Calculated properties

Q: What does GLLB-SC give for a sheet of GaS (space group C2/m) (1 layer)?
A: The mean electron effective mass is 0.35 electron masses.

Q: What does PET-OMat-S (machine-learned potential) give for MgSe3Y2 (space group I4/mmm)?
A: The lowest optical phonon at the zone centre (negative if imaginary) is 61.72 cm⁻¹.

Q: What does rVV10 give for a neutral selenium interstitial (Se_i) in ordered Hf0.8Zr0.2Se1.2Te0.8 (space group P3m1) (supercell size: 45 atoms, reference: pure elements)?
A: The formation energy is 1.5 eV.

Q: What does PET-OMat-S (machine-learned potential) give for Ni2PdTi3 (space group P4/mmm)?
A: The shear modulus (Hill average) is 22.49 GPa, the Young's modulus (Hill average) is 64.05 GPa, the elastic constant C11 is 141.2 GPa, the elastic constant C12 is 133.8 GPa, the elastic constant C13 is 147.4 GPa and the elastic constant C33 is 181.8 GPa.